{"formula": "GeSiO4", "sg": "Cmmm", "case": "on the lattice of TiSiO4", "xc": "PET-OMat-S+D3(BJ) (machine-learned potential)", "frequency of the lowest Γ-point optical mode (negative values denote imaginary frequencies) [cm⁻¹]": 182.3}
{"formula": "Ga4TeSe2S", "sg": "P3m1", "xc": "GW (G0W0 from PBEsol)", "calculated Eg^dir [eV]": 1.308}
{"formula": "trigonal MnVCS", "sg": "P3m1", "case": "biaxially strained by -1.2% in the (0001) plane", "xc": "DFT-PBEsol", "out-of-plane strain normal to (0001) [%]": 0.519}
{"formula": "tetragonal VHfZrNbO8", "sg": "I-4", "xc": "HSEsol", "highest spin magnetic moment among all atomic sites [μ_B]": 1.849}
{"formula": "monoclinic Zr4S3Se3Te2", "sg": "Pm", "xc": "PBE+D3(BJ)", "mean distance between the zirconium site and the 6 closest atoms [Å]": 2.708}
{"formula": "orthorhombic Hf3ZrN4 (hafnium zirconium nitride)", "sg": "Imm2", "xc": "DFT (LDA)", "average volume per atom [Å³/atom]": 11.2}
{"formula": "YCu2In", "sg": "Fm-3m", "case": "on the lattice of ScCu2In", "xc": "DFT-PBE", "mean density of states in a window of roughly ±0.2 eV centred on EF [states/eV per atom]": 0.314, "avg. Fermi velocity vF [10⁵ m/s]": 6.906, "direction-averaged Drude plasma frequency [eV]": 4.994, "(ρλ)_avg over directions [10⁻¹⁶ Ω m²]": 14.06}
{"formula": "Cs2Pt3S2Se2", "sg": "Fmm2", "case": "+2% biaxial strain in the (001) plane, other dimensions held", "xc": "HSE06@PBE", "calculated Eg^dir [eV]": 2.587}